First-principles data

Crystal & Symmetry & System & Functional & Remark & Result \\
\hline
4H-carborundum & - & Ge replacing Si neighboring a C-on-Si antisite, 4H polytype, charge 0, Cs symmetry, local vibrational mode: the 3rd highest of 4, in a phonon gap & r²SCAN & its lab check passed, but had no case like this & harmonic wavenumber 686 cm-1; harmonic wavenumber (¹³C in place of ¹²C at the defect's C) 683 cm-1 \\
β-Si₃N₄(0001) covered with NH₂ (6.0 nm⁻²) and NH (6.0 nm⁻²) & - & band of the rock of CH3 bonded to N (the 3rd highest in wavenumber of 4 such; one mode per cell) at the reacting site after the step N-H* + SiMe3(NMe2) → N-SiMe2(NMe2)* + CH4, supercell cross-section 1.5 nm² & GGA-PBEsol & such values missed their lab check in r2SCAN+rVV10; the product may have lower forms & harmonic wavenumber 1075 cm-1 \\
otherwise H-covered Si(110) & - & band of the Ge-H stretch of GeH bonded to Si (one mode per cell) at the reacting site after the step GeH3* → GeH* + H2(g) (at two bonded surface atoms (Si-GeH3 and Si-H)), 1.3 nm² cell & rev-vdW-DF2 & the product may have lower forms & harmonic wavenumber 1855 cm-1 \\
indium gallium zinc oxide & P2/m & O vacancy neighboring Si replacing Ga, Ga and Zn ordered in rows, charge +1, C1 but nearly Cs symmetry, local vibrational mode: the 2nd highest of 4, mainly a stretch of O-Si & PBEsol at r2SCAN's lattice & its lab check passed, but had no case like this & harmonic wavenumber 849 cm-1 \\
amorphous SiO2 with 4.1 OH per nm² & - & band of the Si-O stretch of OH bonded to Si (mixed with the motion of the slab's own bonds; the higher in wavenumber of 2 such; one mode per cell) at the reacting site before the step O-H* + O-HfCl3* → (O)2HfCl2* + HCl (earlier: HfCl4 binds at O-H and loses Cl as HCl), 1.5 nm² cell & GGA-PBEsol & such values missed their lab check in r2SCAN+rVV10; one small patch, and a learned potential made the glass & harmonic wavenumber 1039 cm-1 \\
θ-aluminium oxide & C2/m & H at an interstitial site neighboring the O vacancy, charge -1, at a 3-fold site of O, Cs symmetry, local vibrational mode: the 2nd highest of 3 & r²SCAN & - & harmonic wavenumber 1692 cm-1; harmonic wavenumber (D in place of the defect's H) 1224 cm-1 \\
monoclinic HfO2 & P21/c & interstitial N next to interstitial N, charge +4, Ci symmetry, local vibrational mode: the 2nd highest of 5, shared by the defect's N and N & PBEsol at r2SCAN's lattice & its lab check passed, but had no case like this & harmonic wavenumber 974 cm-1 \\
bare ruthenium (0001) substrate & - & band of the antisymmetric deformation of CH3 bonded to N (mixed with the umbrella of CH3 bonded to N; the higher in wavenumber of 2 such; 2 modes per cell) at the reacting site before the step NMe2* + H* → HNMe2 (earlier: HNMe2 dissociates at a bond to H), supercell cross-section 1.0 nm² & GGA-PBEsol & such values missed their lab check in r2SCAN+rVV10 & harmonic wavenumber (intensity-weighted mean) 1424 cm-1 \\
pristine Ge(001)(2×1) & - & band of the Ge-Si stretch of SiH2 bonded to Ge and Si (one mode per cell) at the reacting site after the step Si2H6(g) → Si2H5* + H* (at neighbouring atoms of two dimers in one row (bare Ge and bare Ge)), supercell cross-section 2.6 nm² & r2SCAN+rVV10 & the product may have lower forms & harmonic wavenumber 328 cm-1; harmonic wavenumber with D in place of H 308 cm-1 \\